Ti4SnN2O [P-6m2, no. 187] by PBEsol => volume 11.8 Å³ per atom
TaMoSi [P-62m, no. 189] by PET-OMAD-S (machine-learned potential) => elastic constant C44 130.3 GPa, Poisson's ratio (Hill average) 0.278, longitudinal speed of sound in a polycrystal 5.776 km/s, transverse speed of sound in a polycrystal 3.201 km/s, elastic Debye temperature 430.2 K
Sc2GaN3 [Immm, no. 71] by HSE06 => calculated band gap 1.99 eV
TiSnO4 [I41md] by TM => calculated band gap 1.84 eV
Li2YScSe2S2 [P2/m, no. 10] by PBEsol => formation energy -1.76 eV per atom
tetragonal GeO2, +0.8% uniaxial deformation along [001] by PBEsol => energy relative to the unstrained cell 0.753 meV/atom, uniaxial stress, positive in tension 3.202 GPa
ordered Sn0.25Ge0.75 [Cmcm, no. 63] by BEEF-vdW => density of states within about 0.2 eV of the Fermi level 0.053 states/eV per atom
HgSnBiP [I212121, no. 24], lattice parameters set to HgSnBiAs values by PBEsol (remark: without LO-TO splitting) => highest zone-center phonon 262 cm⁻¹
ordered ZnS0.5Se0.5 [P3m1, no. 156], -0.5% (0001) biaxial strain by r²SCAN => strain normal to the (0001) plane 0.269 %
AgTlSe2 [R-3m, no. 166], +2.4% (11-20) biaxial strain by mBEEF => density of states within about 0.2 eV of the Fermi level 0.594 states/eV per atom, mean Fermi velocity 4.488 10⁵ m/s, mean in-plane stress, positive in tension 1.107 GPa
BaAu3Si [R3m, no. 160] by r²SCAN+SOC => density of states within about 0.2 eV of the Fermi level 0.309 states/eV per atom
TaPd6Sn [P4/mmm] by WC (remark: doubtful: it includes the strain energy of another functional's geometry) => formation energy -0.51 eV per atom
BaRu2BGe2 [P4/mmm, no. 123] by PET-OMAD-S (machine-learned potential) => shear modulus (Hill average) 65.18 GPa, Young's modulus (Hill average) 154.0 GPa, elastic constant C11 296.7 GPa, elastic constant C12 65.53 GPa, elastic constant C13 41.04 GPa, elastic constant C33 57.52 GPa
ordered Ge0.5Sn0.5S [C2/m, no. 12] by HSEsol => calculated band gap 0.00 eV
orthorhombic SrCuO2 by r²SCAN => volume 14.2 Å³ per atom
BaIn2 [Imma, no. 74], +1.5% (001) biaxial strain by r²SCAN => volume 33.2 Å³ per atom
Nb4CN3 [P2/m, no. 10] by PBEsol => formation energy -1.15 eV per atom
FeAuF6 [R-3, no. 148], -1.6% (10-10) biaxial strain by HSE06 => calculated band gap 2.62 eV
Na2AuCuSe2 [C2/m, no. 12] by PBEsol => hole mass (harmonic mean over directions) 0.775 m_e
HfRh2Co [P4/mmm] by HSE06 => density of states within about 0.2 eV of the Fermi level 0.391 states/eV per atom, spin polarisation near the Fermi level -59.96 %, largest spin moment on one atom 2.268 μB
InGaPAs [Pm, no. 6] by SevenNet-l3i5 (machine-learned potential) => volume 25.0 Å³ per atom
YAlN2 [P3m1, no. 156], -3% uniaxial deformation along [1-100] by PET-OMat-S (machine-learned potential) => volume 14.3 Å³ per atom
Al2B2P3Sb [R3m] by r²SCAN => lowest optical phonon at the zone centre (negative if imaginary) 82.22 cm⁻¹, mean lattice thermal conductivity at 300 K 30.53 W/(m K), lattice thermal conductivity across the c axis at 300 K 37.76 W/(m K), mean lattice thermal conductivity at 300 K with a single isotope of each element 31.01 W/(m K)
MnPtNi4 [Cmmm, no. 65], +1.5% uniaxial deformation along [100] by AM05 => magnetic moment 1.04 μB per atom
half-Heusler HfIrAs by r²SCAN => lattice constant a 6.099 Å, density 13.05 g/cm³, mean distance to the nearest neighbour 2.641 Å, mean distance from Hf to its 4 nearest neighbours 2.641 Å
RbLiTlSb [R3m] by r²SCAN-L => formation energy -0.47 eV per atom
LaBiAl2O6 [I4mm, no. 107] by OFR2 (remark: doubtful) => hole mass (harmonic mean over directions) 1.126 m_e
HgMg3SeTe3 [P3m1, no. 156] by HSE06 => calculated smallest direct gap 1.392 eV
Mo3Al2Si4 [C2, no. 5] by revTPSS (remark: doubtful: it includes the strain energy of another functional's geometry) => formation energy -0.55 eV per atom
GaAlN2 [P4/mmm], -2% biaxial strain in the (100) plane by PBEsol+D3(BJ) => energy relative to the unstrained cell 14.57 meV/atom, mean in-plane stress, positive in tension -13.64 GPa
Zn6HfO8 [Fm-3m, no. 225] by r²SCAN+D3(BJ) (remark: without LO-TO splitting) => highest zone-center phonon 657 cm⁻¹
ScAl2N3 [Cmc21, no. 36] by AK13 => calculated smallest direct gap 3.685 eV